Computed values

Crystal & Space group & Theory & Remark & S K-edge XANES first-peak cross section (BSE) [Mb] \\
\hline
Cu$_{2}$In$_{2}$SeS$_{3}$ & C2 & the Bethe-Salpeter equation for an X-ray absorption spectrum (on r2SCAN's bands) & at one of S's 2 sites & 0.27 \\
CuBSeS & Cc & the Bethe-Salpeter equation for an X-ray absorption spectrum (on r2SCAN's bands) & - & 0.26 \\
Ba5OS4 & I4 & the Bethe-Salpeter equation for an X-ray absorption spectrum (on r2SCAN's bands) & - & 0.19 \\
CuGaSeS & I2$_{1}$2$_{1}$2$_{1}$ & the Bethe-Salpeter equation for an X-ray absorption spectrum (on r2SCAN's bands) & - & 0.26 \\
CdGaSbS & R3m & the Bethe-Salpeter equation for an X-ray absorption spectrum (on r2SCAN's bands) & - & 0.28 \\
Ga5As3S3 & Pmm2 & the Bethe-Salpeter equation for an X-ray absorption spectrum (on r2SCAN's bands) & at one of S's 2 sites & 0.35 \\
Ag$_{2}$CdSiSeS$_{3}$ & Cm & the Bethe-Salpeter equation for an X-ray absorption spectrum (on r2SCAN's bands) & - & 0.25 \\
Ag2AlBS4 & I-4 & the Bethe-Salpeter equation for an X-ray absorption spectrum (on r2SCAN's bands) & - & 0.27 \\